r2SCAN shifted to the HSE06 gap run on Mg3PdO2(BO3)2 (C2/m) finished: long-wavelength index of refraction = 2.15, electronic part of the relative permittivity (ε_el) = 4.64, n at 589 nm = 2.34, Δn (long-wavelength limit) = 0.175, optical birefringence at 589 nm = 0.258, Abbe's number = 6.4